We ran r2SCAN+rVV10 on the Pd(111)/YF₃(111) interface and found that its interfacial distance is 2.06 Å.
We ran hybrid DFT (HSE06) on CaGa₄O₇ (No. 15) and found that its calculated band gap is 4.48 eV.
When Pm-3m LaZn(100) on Pnma TiSi(110), fit 2 is calculated with r2SCAN+rVV10, the work of interfacial separation is 2.48 J m⁻², the shortest distance across the interface is 2.36 Å and the contact potential across the interface is -0.316 eV.
We ran r2SCAN+rVV10 on hexagonal MoTe₂(0001) on SrN₂O₆(111) and found that its work of interfacial separation is 0.197 J m⁻², its shortest distance across the interface is 3.30 Å and its interfacial dipole is -0.164 eV.
When the Rb₂PbCl₆(111)/RbHoSe₂(0001) heterojunction is calculated with r2SCAN+rVV10 with HSE06 band edges (remark: 4f levels left out), the VBO (Rb₂PbCl₆ − RbHoSe₂) is -1.80 eV and the CBO (Rb₂PbCl₆ − RbHoSe₂) is -2.09 eV.
When Sb(0001) on NiPS₃(001) is calculated with r2SCAN+rVV10, the shortest distance across the interface is 3.54 Å and the interfacial dipole is -0.457 eV.
We ran r2SCAN+rVV10 on P63/mmc C(0001) on R-3m CaUO4(01-12) and found that its shortest distance across the interface is 3.13 Å and its interfacial dipole is -0.315 eV.
We ran DFT (r2SCAN) on Zn2SnS4 (I-42m) and found that its enthalpy of formation is -0.73 eV/atom.
When Sc3MnC3 (Cmcm) is calculated with DFT (r2SCAN), the magnetic moment is 0.00 μ_B/atom.
We ran r2SCAN+rVV10 on Ge₄As₂Te₇(0001) on SbI₃(0001) and found that its work of interfacial separation is 0.253 J m⁻², its shortest distance across the interface is 3.97 Å and its interfacial dipole is 0.286 eV.
When the (0001) face of B₄Ti₃Zn (No. 187) is calculated with DFT (r2SCAN), the surface energy per unit area is 1.85 J m⁻².
When Pb(110) on Li₂CN₂(101) is calculated with r2SCAN+rVV10 (remark: this method failed a lab check: work of separation), the work of interfacial separation is 0.312 J m⁻².